Computed values

With TASK, we obtain for V_O defect in the interface region of HfSiO₄ on Si(001) (HfSiO₄/Si(001) interface 1 (upper Si face), 4.0 Å into the a-HfSiO₄, site coordinated by 2 Hf and 1 Si) (remark: one site in one model; the same calculation in HSE06 missed its lab check) a +1/0 trap level above the silicon valence band edge of 0.97 eV. Calculations on a Si vacancy near the SiO₂/Si(111) interface (depth 1.5 Å in Si (interface 2), site coordinated by 4 Si) with HISS (remark: one site in one model; one charge is only metastable; a nearby site is lower; a lower state of another sort isn't counted; includes a wider rearrangement of the stack; the carrier is trapped on other atoms nearby; the same calculation in HSE06 missed its lab check) yield a -1/-2 trap level above the silicon valence band edge of 2.09 eV. Calculations on V_O defect in the interface region of HfO₂ on Si(001) (2.7 Å deep in a-HfO₂ from interface 1 (top (001) surface of Si)) with HSE06 (remark: one site in one model; one charge is only metastable; a nearby site is lower; a lower state of another sort isn't counted; a lower structure may be missing; this method missed its lab check) yield a +2/+1 trap level above the silicon valence band edge of 1.63 eV and a +2/0 trap level above the silicon valence band edge of 1.46 eV. Calculations on P replacing Si near the interface of Si₄O₅N₂ on Si(001) (site in the amorphous Si₄O₅N₂ film, 1.6 Å off interface 2, bonds to 1 nitrogen and 3 oxygen) with r²SCAN (remark: one site in one model; one charge is only metastable; includes a wider rearrangement of the stack; the same calculation in HSE06 missed its lab check) yield a +1/0 trap level above the silicon valence band edge of 1.08 eV, a +1/-1 trap level above the silicon valence band edge of 1.08 eV and a 0/-1 trap level above the silicon valence band edge of 1.08 eV. Calculations on a Si vacancy near the Si₃N₄/Si(111) interface (Δz = 0.7 Å into Si from interface 1, bonded to 1 N, 3 Si) with HISS (remark: one site in one model; a metastable level in HSE06; a nearby site is lower; a lower state of another sort isn't counted; the defect moves or rebonds away from this site; includes a wider rearrangement of the stack; the same calculation in HSE06 missed its lab check) yield a +2/0 trap level above the silicon valence band edge of 0.66 eV.